Computed values

Calculations on the gas-phase dissociative electron attachment e⁻ + Hf(NMe2)2(OMe) → Hf(NMe2)2⁻ + OCH3 with ωB97M-V//ωB97X-D3(BJ) (remark: not checked against measurements) yield a thermochemical threshold energy at 0 K of 4.92 eV.